Simulation summary

| Crystal | Space group | Case | Functional | Energy relative to the R-3m order with 14% unlike pairs [meV/atom] |
|---|---|---|---|---|
| Sc4In3N7 | R-3m | R-3m ordered phase, 43% dissimilar pairs | DFT (PBE) | 18.93 |